We ran r²SCAN on Gd2SeP (No. 166) ((0001) plane strained biaxially by +0.5%) and found that its net magnetic moment μ is 0.00 μB/atom.